Calculated properties

We ran ωB97X-D3(BJ) on gaseous CH2FO (name: fluoromethoxy radical) and found that its charge on the F atom from Hirshfeld population analysis (HPA) is -0.14 e, its sum of Hirshfeld atomic charges in the CH2 group is 0.25 e, its charge on the O atom from Hirshfeld population analysis (HPA) is -0.11 e, its Hirshfeld spin on F is 0.00, its Hirshfeld spin population on the CH2 group is 0.21 and its Hirshfeld spin on O is 0.79.